1. Ca2GeO4 [Pbam, orthorhombic]: PBE transverse speed of sound in a polycrystal 4.084 km/s, elastic Debye temperature 586.9 K
2. zinc-blende Si0.5Ge0.5: PET-OMAD-S (machine-learned potential) transverse speed of sound in a polycrystal 3.432 km/s, elastic Debye temperature 409.8 K
3. TaAl [Cmmm, orthorhombic]: r²SCAN transverse speed of sound in a polycrystal 2.461 km/s, elastic Debye temperature 322.4 K
4. CuAu-ordered GaAs0.5Sb0.5, in the Al2AsSb lattice: PBEsol (remark: doubtful: the k-mesh, or the interpolation on it, may be too coarse) transverse speed of sound in a polycrystal 2.434 km/s, elastic Debye temperature 272.4 K
5. CuNi2O3 [Cmcm, orthorhombic]: MACE-MPA-0 (machine-learned potential) (remark: doubtful: it relaxed to a cell whose proportions differ from the given one's by over 8%) transverse speed of sound in a polycrystal 3.521 km/s, elastic Debye temperature 553.5 K
6. ordered AlP0.25As0.75 [Pmm2, orthorhombic]: r²SCAN transverse speed of sound in a polycrystal 3.715 km/s, elastic Debye temperature 437.0 K
7. Cd3MgS2Se2 [Cmm2]: PBEsol transverse speed of sound in a polycrystal 1.861 km/s, elastic Debye temperature 211.2 K
8. In5GaP6 [P31m, trigonal]: r²SCAN transverse speed of sound in a polycrystal 2.815 km/s, elastic Debye temperature 320.4 K
9. PbCd2S3 [Cc, monoclinic], Cc-type ordering: PBE transverse speed of sound in a polycrystal 1.198 km/s, elastic Debye temperature 131.2 K
10. Y6AlN7 [C2/m, monoclinic]: PBE transverse speed of sound in a polycrystal 4.333 km/s, elastic Debye temperature 592.5 K
11. Cs2AgInBr3Cl3 [Cmmm, orthorhombic]: PET-OMAD-S (machine-learned potential) transverse speed of sound in a polycrystal 1.527 km/s, elastic Debye temperature 161.9 K
12. Hg3SSeTe [P3m1, trigonal], in the Cd3SSeTe lattice: PBE (remark: doubtful: the k-mesh, or the interpolation on it, may be too coarse) transverse speed of sound in a polycrystal 1.168 km/s, elastic Debye temperature 125.8 K
13. austenite (Fe): PBE (remark: not the ground state) transverse speed of sound in a polycrystal 4.006 km/s, elastic Debye temperature 602.6 K [measured: Fe (Im-3m): transverse speed of sound = 3.2 km/s (isotropic average); Fe (α, bcc, Im-3m): Debye temperature = 467 K]
14. ordered AlP0.5As0.25Sb0.25 [R3m, rhombohedral]: PBE transverse speed of sound in a polycrystal 3.491 km/s, elastic Debye temperature 402.3 K
15. ordered Cd0.75Hg0.25S0.5Se0.5 [Pmm2, orthorhombic]: PBE+D3(BJ) transverse speed of sound in a polycrystal 1.557 km/s, elastic Debye temperature 174.2 K
16. PtSe2 [Pa-3, cubic]: PBE+D3(BJ) transverse speed of sound in a polycrystal 1.901 km/s, elastic Debye temperature 237.1 K